Simulation summary

When O vacancy in Sr4SbAsO (I4mm) is calculated with r²SCAN+rVV10 with HSE06 band edges (remark: further charges may be stable), the (1+/2+) double donor level above the valence band is 0.03 eV, the (1+/2+) double donor level below the conduction band is 1.71 eV, the (0/1+) donor level above the valence band is 1.48 eV and the (0/1+) donor level below the conduction band is 0.26 eV. We ran r²SCAN with HSE06 band edges on the point defect Si_Be in Ag2BeSiSe4 (No. 82) and found that its (0/2+) transition level above the valence band is 1.23 eV and its (0/2+) transition level below the conduction band is 1.21 eV. When the point defect V_Te in SrSnTeO6 (No. 149) is calculated with HSE06 hybrid DFT, the (4-/3-) transition level above the valence band is 4.56 eV and the (4-/3-) transition level below the conduction band is 0.03 eV. We ran r2SCAN meta-GGA on Si on Hf's site next to Ti on Hf's site in HfO2 (Pca21) (remark: Si_Hf–Ti_Hf(-4) may not be converged) and found that its (4-/3-) transition level above the valence band is 4.79 eV. We ran r²SCAN with HSE06 band edges on the point defect V_Au in Ag3AuSeS (No. 199) and found that its (1-/1+) transition level above the valence band is 0.31 eV and its (1-/1+) transition level below the conduction band is 0.70 eV. When the point defect Si_Ga in Ga7BN8 (No. 8) (Wyckoff position 2a (0.52, 0, 0.0)) is calculated with DD-RSH-CAM, the (0/1+) donor level above the valence band is 3.82 eV and the (0/1+) donor level below the conduction band is 0.03 eV. We ran HSE06 hybrid DFT on the point defect H_i in barium yttrium tantalate (No. 87) and found that its (1-/1+) transition level above the valence band is 4.08 eV and its (1-/1+) transition level below the conduction band is 0.98 eV. When the point defect Se_Br in praseodymium oxybromide (No. 129) is calculated with r²SCAN+rVV10 with HSE06 band edges (remark: 4f levels left out), the (1-/0) acceptor level above the valence band is 1.85 eV and the (1-/0) acceptor level below the conduction band is 3.68 eV. We ran HSE06 hybrid DFT on the point defect Sn_Sb in Ca2AuSb (No. 225) and found that its (1-/0) acceptor level above the valence band is 0.00 eV and its (1-/0) acceptor level below the conduction band is 0.36 eV. When the point defect V_Y in Rb2YScTe4 (No. 10) is calculated with r²SCAN+rVV10 with HSE06 band edges (remark: further charges may be stable), the (2-/1+) transition level above the valence band is 0.67 eV, the (2-/1+) transition level below the conduction band is 1.10 eV, the (3-/2-) triple acceptor level above the valence band is 1.02 eV and the (3-/2-) triple acceptor level below the conduction band is 0.74 eV. When N on O's site in dehydroxylated pyrophyllite (Al2Si4O11) (P-1) (site 2i at 0.4 0.18 0.63) is calculated with r²SCAN+rVV10 with HSE06 band edges, the (1-/0) acceptor level above the valence band is 2.22 eV and the (1-/0) acceptor level below the conduction band is 3.89 eV. We ran r2SCAN meta-GGA on the La_Hf–Sr_Hf complex in ordered Hf0.5Zr0.5O2 (No. 7) (modeled as an ordered alloy) (remark: the host may rearrange around La_Hf–Sr_Hf(+1)) and found that its (0/1+) donor level above the valence band is 0.03 eV.